{"compound": "ZnSiAsP", "space_group": "I212121", "method": "r2SCAN meta-GGA", "magnetic moment [μB/atom]": 0.00}
{"compound": "Zn2NBr", "space_group": "Pna21", "method": "r2SCAN+rVV10", "magnetic moment [μB/atom]": 0.00}
{"compound": "RbCu4Se3", "space_group": "P4/mmm, #123", "method": "r2SCAN meta-GGA", "magnetic moment [μB/atom]": 0.00}
{"compound": "Ti5TaN6", "space_group": "C2/m", "method": "r2SCAN+rVV10", "magnetic moment [μB/atom]": 0.00}